Simulation summary

* the gas-phase reaction TaCl4(NH2) → TaCl4 + NH2: a collision-limit estimate on ωB97M(2)//PBE0-D3(BJ) (remark: not checked against measurements) log10 of an upper bound on the high-pressure rate constant in s⁻¹ at 200 °C -20.9, log10 of an upper bound on the high-pressure rate constant in s⁻¹ at 300 °C -14.1, log10 of an upper bound on the high-pressure rate constant in s⁻¹ at 400 °C -9.3
* the gas-phase reaction Sn(acnac)2 → Sn(acnac) + acnac, acnac: 4-methylamino-3-penten-2-onato: a collision-limit estimate on ωB97M(2)//PBE0-D3(BJ) (remark: not checked against measurements) log10 of an upper bound on the high-pressure rate constant in s⁻¹ at 200 °C -14.9, log10 of an upper bound on the high-pressure rate constant in s⁻¹ at 300 °C -8.6, log10 of an upper bound on the high-pressure rate constant in s⁻¹ at 400 °C -4.1
* gas-phase reaction Ir(allyl)(C2H4)2 → Ir(allyl)(C2H4) + C2H4: a collision-limit estimate on CCSD(T)//PBE0-D3(BJ) (remark: not checked against measurements) log10 of an upper bound on the high-pressure rate constant in s⁻¹ at 200 °C 2.2, log10 of an upper bound on the high-pressure rate constant in s⁻¹ at 300 °C 5.1, log10 of an upper bound on the high-pressure rate constant in s⁻¹ at 400 °C 7.1
* gas-phase reaction InMe2(GeH3) → InMe2 + GeH3: a collision-limit estimate on PBE0-D3(BJ) (remark: not checked against measurements) log10 of an upper bound on the high-pressure rate constant in s⁻¹ at 200 °C -10.6, log10 of an upper bound on the high-pressure rate constant in s⁻¹ at 300 °C -5.8, log10 of an upper bound on the high-pressure rate constant in s⁻¹ at 400 °C -2.4
* gas-phase reaction [ZnCl(OtBu)]2 → 2 ZnCl(OtBu): a collision-limit estimate on ωB97M-V//PBE0-D3(BJ) (remark: not checked against measurements) log10 of an upper bound on the high-pressure rate constant in s⁻¹ at 200 °C -2.8, log10 of an upper bound on the high-pressure rate constant in s⁻¹ at 300 °C 1.1, log10 of an upper bound on the high-pressure rate constant in s⁻¹ at 400 °C 3.8
* the gas-phase reaction [InMe2Cl]2 → 2 InMe2Cl: a collision-limit estimate on ωB97M-V//PBE0-D3(BJ) (remark: not checked against measurements) log10 of an upper bound on the high-pressure rate constant in s⁻¹ at 200 °C 3.3, log10 of an upper bound on the high-pressure rate constant in s⁻¹ at 300 °C 5.9, log10 of an upper bound on the high-pressure rate constant in s⁻¹ at 400 °C 7.7
* gas-phase reaction [AlCl2(NEt2)]2 → 2 AlCl2(NEt2): a collision-limit estimate on r²SCAN-D4//PBE0-D3(BJ) (remark: not checked against measurements) log10 of an upper bound on the high-pressure rate constant in s⁻¹ at 200 °C -8.4, log10 of an upper bound on the high-pressure rate constant in s⁻¹ at 300 °C -3.3, log10 of an upper bound on the high-pressure rate constant in s⁻¹ at 400 °C 0.2
* gas-phase reaction HfHCl3 → HfCl3 + H: a collision-limit estimate on CCSD(T)//PBE0-D3(BJ) (remark: not checked against measurements) log10 of an upper bound on the high-pressure rate constant in s⁻¹ at 200 °C -18.8, log10 of an upper bound on the high-pressure rate constant in s⁻¹ at 300 °C -12.7, log10 of an upper bound on the high-pressure rate constant in s⁻¹ at 400 °C -8.4
* the gas-phase reaction Ru(CO)4(N2) → Ru(CO)4 + N2: a collision-limit estimate on r²SCAN-D4//PBE0-D3(BJ) (remark: not checked against measurements) log10 of an upper bound on the high-pressure rate constant in s⁻¹ at 200 °C 12.4
* gas-phase reaction Ni(allyl)(hfac) → Ni(allyl) + hfac, hfac: hexafluoroacetylacetonato: a collision-limit estimate on ωB97M-V//PBE0-D3(BJ) (remark: not checked against measurements; unsure, as CCSD(T) disagrees) log10 of an upper bound on the high-pressure rate constant in s⁻¹ at 200 °C -30.4, log10 of an upper bound on the high-pressure rate constant in s⁻¹ at 300 °C -21.4, log10 of an upper bound on the high-pressure rate constant in s⁻¹ at 400 °C -15.0
* gas-phase reaction Ga(hfac) → Ga + hfac, hfac: hexafluoroacetylacetonato: a collision-limit estimate on r²SCAN-D4//PBE0-D3(BJ) (remark: not checked against measurements) log10 of an upper bound on the high-pressure rate constant in s⁻¹ at 200 °C -31.7, log10 of an upper bound on the high-pressure rate constant in s⁻¹ at 300 °C -23.1, log10 of an upper bound on the high-pressure rate constant in s⁻¹ at 400 °C -17.1
* gas-phase reaction ScF3 → ScF2 + F: a collision-limit estimate on ωB97M(2)//PBE0-D3(BJ) (remark: not checked against measurements) log10 of an upper bound on the high-pressure rate constant in s⁻¹ at 200 °C -54.7, log10 of an upper bound on the high-pressure rate constant in s⁻¹ at 300 °C -42.2, log10 of an upper bound on the high-pressure rate constant in s⁻¹ at 400 °C -33.4